Relaxed structures from a DFT study of the aqueous oxidation of the Si-Si bond of SiH(OSiH3)(SiH3)-SiH3 (a cluster model of silicon's native oxide) by H2O2 with NH3; 3 further explicit waters, its parts already together, multistep oxidation

They can include metastable forms and fragments. Learned potentials proposed many of the starting structures.

The reactants' complex (21 H, 1 N, 6 O and 4 Si atoms, singlet), relaxed in B3LYP-D4 in a continuum of water:
32
pbc="F F F"
Si -1.05 -0.945 -1.689
O -0.181 -1.498 -0.391
Si -0.384 -2.386 1.011
Si -2.655 -2.439 1.636
Si 0.91 -1.441 2.732
O 1.402 1.953 0.773
O 1.558 3.249 0.157
N -1.226 1.86 1.116
O 0.823 2.87 -2.405
O 2.371 -0.178 -0.655
O 2.279 0.715 -3.221
H -0.498 -1.543 -2.925
H -0.938 0.529 -1.748
H -2.47 -1.338 -1.52
H 0.09 -3.773 0.752
H -3.488 -3.204 0.671
H -2.76 -3.082 2.973
H -3.181 -1.052 1.728
H 0.76 -2.297 3.94
H 2.348 -1.377 2.367
H 0.434 -0.073 3.057
H 0.38 1.89 0.926
H 1.304 3.085 -0.796
H -1.714 1.959 0.222
H -1.56 0.992 1.54
H -1.554 2.622 1.715
H -0.107 2.597 -2.402
H 1.313 2.088 -2.77
H 2.061 0.621 -0.16
H 1.621 -0.795 -0.573
H 1.775 0.077 -3.749
H 2.339 0.312 -2.315

The products' complex (21 H, 1 N, 6 O and 4 Si atoms, singlet), relaxed in B3LYP-D4 in a continuum of water:
32
pbc="F F F"
Si 2.447 -1.076 -2.278
O 1.015 -0.399 -2.716
Si -0.171 0.66 -2.22
Si 0.783 2.818 -2.21
Si 1.777 0.623 1.773
O 0.321 1.263 1.34
O -2.091 0.73 2.644
N -0.665 -2.23 0.243
O -3.238 0.511 0.116
O -0.737 0.278 -0.764
O -1.49 -1.919 2.93
H 3.488 -0.03 -2.123
H 2.852 -2.026 -3.34
H 2.3 -1.805 -0.993
H -1.221 0.552 -3.273
H 1.262 3.226 -3.562
H 1.95 2.88 -1.287
H -0.199 3.843 -1.758
H 2.778 0.785 0.687
H 1.662 -0.829 2.079
H 2.239 1.341 2.984
H -0.698 -1.259 -0.197
H -2.618 0.662 1.813
H 0.288 -2.602 0.178
H -0.948 -2.17 1.25
H -1.3 -2.861 -0.256
H -3.677 -0.338 -0.039
H -2.329 0.413 -0.289
H -1.207 1.011 2.317
H -0.104 0.892 0.481
H -0.754 -1.994 3.557
H -1.716 -0.952 2.912

An intermediate (21 H, 1 N, 6 O and 4 Si atoms, singlet), relaxed in B3LYP-D4 in a continuum of water:
32
pbc="F F F"
Si 2.159 2.286 1.63
O 1.081 1.68 0.558
Si -0.163 0.359 0.528
Si 1.417 -1.38 0.778
Si -1.304 1.122 2.443
O -1.577 -2.053 1.134
O -1.556 -0.958 0.185
N -0.949 -2.036 -2.269
O 2.017 1.675 -2.019
O -4.126 -0.077 -0.095
O 1.512 -0.86 -2.94
H 1.586 3.434 2.382
H 3.363 2.758 0.899
H 2.577 1.253 2.617
H -0.64 0.812 -0.807
H 1.102 -2.593 -0.026
H 1.554 -1.825 2.195
H 2.775 -0.923 0.361
H -2.07 2.365 2.137
H -0.361 1.469 3.546
H -2.279 0.137 2.993
H -2.211 -1.747 1.807
H -1.252 -1.67 -1.326
H -1.658 -1.812 -2.975
H -0.034 -1.596 -2.533
H -0.838 -3.054 -2.224
H 1.514 2.329 -2.528
H 1.667 1.746 -1.096
H -3.19 -0.384 -0.004
H -4.062 0.889 -0.123
H 2.257 -1.395 -2.63
H 1.689 0.052 -2.595
